optB86b-vdW predicts that trigonal Ga3Pt2 (P-3m1) has a calculated density of 11.93 g cm⁻³, a formation energy ΔE_cp relative to the most competing phases of 6 meV/atom and a D(E_F) of 0.23 per eV per atom. PBEsol gives trigonal TaSn3S8 (P-3m1) an enthalpy of formation of -0.54 eV/atom. PBEsol predicts that orthorhombic ZnPtSc (Cmcm) has a phonon-limited resistivity along the most conductive direction at 300 K of 9.17 micro-ohm cm, an electrical resistivity anisotropy ratio (max/min) of 2.40, a phonon contribution to the electrical resistivity at 77 K (Ziman formula) of 2.40 micro-ohm cm, a temperature coefficient of the phonon-limited resistivity at 300 K of 0.359 % per K, a τ_Drude(300 K) of 14.1 fs and a plasma frequency (PBEsol) of 4.93 eV. r²SCAN+rVV10 gives cubic RuSr2H6 (Fm-3m) a calculated density of 4.35 g cm⁻³, a formation energy ΔE_cp relative to the most competing phases of -252 meV/atom and a cohesive energy (E_coh) of 3.44 eV/atom. Experiment gives it a density of 4.25 g/cm³ (fluorite-type metal lattice). HSE06 gives triclinic NaNO (P-1) a calculated direct gap E_g^dir of 3.84 eV. r2SCAN predicts that rhombohedral B3AsSe6 (R-3) has a calculated E_P at the smallest direct gap of 0.00 eV. r2SCAN gives IrP (P21/c) (no spin) a cell volume per atom of 14.6 Å³ per atom. r2SCAN gives tetragonal ZnCaGeO4 (I-4) a cell volume per atom of 14.9 Å³ per atom.